Computed values

According to r²SCAN+rVV10, MeSH adsorbed on amorphous SiO2 with 4.1 Si-CH3 per nm² (coverage 0.69 per nm², intact) (remark: one small patch, and a learned potential made the glass) has an E_def,surf of 0.03 eV, an adsorbate contribution to the deformation energy of 0.00 eV, an interaction term of the adsorption energy, with adsorbate and surface in their deformed geometries of -0.49 eV, a nonlocal correlation contribution to the adsorption energy (dispersion) of -0.31 eV, a ZPE change on adsorption of 0.05 eV and a top harmonic vibrational wavenumber of the adsorbate of 3158 cm⁻¹.